| Formula | Space group | Theory | Result |
|---|---|---|---|
| Ti₃Ta₂Mo | No. 2 | r²SCAN | 3d-projected local density of states at the Fermi level per eV per titanium atom 1.25; 5d-projected local density of states at the Fermi level per eV per tantalum atom 1.09; 4d-projected local density of states at the Fermi level per eV per molybdenum atom 0.55 |
| CaPd₂Al | No. 166 | r²SCAN | 3d-projected local density of states at the Fermi level per eV per calcium atom 0.31; 4d-projected local density of states at the Fermi level per eV per palladium atom 0.17; 3p-projected local density of states at the Fermi level per eV per aluminum atom 0.55 |